DFT results

Within r²SCAN+SOC, the (100) face of Mo2Ta (Fmmm, orthorhombic) (t_film = 6.3 Å) (remark: doubtful: it includes the strain energy of another functional's geometry) is found to have a specific surface energy of 3.59 J/m².